Computed values

Formula; Symmetry; System; Theory; Remark; Result; measured
Cu2O (cuprous oxide); No. 224; +4.5% [110]/[001] shear strain; HSE06; -; electron effective mass 0.86 m0; unstrained Cu2O (cuprite, Pn-3m): electron mass = 0.99 m_e (polaron mass, before polaron correction)
Al3CuRh4; No. 166; uniaxially strained by -0.5% along [1-100]; r2SCAN; -; "cell parameter along the c axis 20.61 Å; mass per unit volume 8.857 g/cm3; avg. NN distance rNN 2.540 Å; minimum first-shell coordination distance d_min of Al 2.529 Å; longest Al bond length in the first coordination shell 3.000 Å; average lateral strain 0.143 %"; -
TiS2 (titanium disulfide); No. 166; P = 1 GPa; LDA; -; "density of electronic states g(E) within roughly 0.2 eV on either side of the Fermi level 0.186 states/eV per atom; mean carrier speed at the Fermi energy 3.128 10⁵ m/s"; -
Cd3BeS2Se2; No. 160; -; LAK; -; calculated electronic band gap 1.70 eV; -
HSbTe2; No. 12; -; LDA; -; E_form 0.04 eV atom⁻¹; -
Ag2SrS2; No. 164; -; PET-OMAD-S (machine-learned potential); -; volume 21.3 Å³/atom; -
NpAlGa; P3m1; -; HSE06; -; total magnetic moment per atom 1.36 Bohr magnetons per atom; -
Sr3N2 (strontium nitride); No. 12; under uniaxial strain of +3% in the [100] direction, other dimensions fixed; r2SCAN; -; "hole effective mass (harmonic mean over directions) 1.507 m0; E(ε) − E(0) 3.863 meV per atom; uniaxial stress σ (positive in tension) 1.955 GPa"; -
Cd6S5Se; R3m; at 0.5 GPa; r2SCAN; -; volume 25.8 Å³/atom; -
Sn2SrTe3; No. 164; -; rVV10+SOC; -; volume 35.5 Å³/atom; -
Bi8Te3; No. 166; (0001) biaxial strain, ε = -1.5%; PBEsol; -; volume 33.6 Å³/atom; -
Pd2Ni2Fe7Mn3; No. 99; -; GAM; doubtful: it includes the strain energy of another functional's geometry; E_form 0.21 eV atom⁻¹; -